First-principles data

At the HSE level, Ta6BaO16 in No. 38 shows a calculated VBM–CBM gap of 3.77 eV. At the an optimally tuned hybrid with spin-orbit coupling level, ordered InTe0.5S0.5 in No. 156 shows a calculated VBM–CBM gap of 1.59 eV. At the DD-RSH-CAM level, Rb5NdO4 in Pmmn (remark: 4f levels left out) shows a calculated VBM–CBM gap of 4.95 eV. At the DD-RSH-CAM with spin-orbit coupling level, GaSiO3 in P-31m shows a calculated VBM–CBM gap of 7.10 eV.